Calculated properties

wurtzite gallium nitride (#186), Ca(Ga)-Si(Ga), C1-symmetric defect with net charge 0 by r2SCAN → mean Si–N distance (defect Si to 2 N neighbours) 1.746 Å, net integrated spin magnetization 0 μB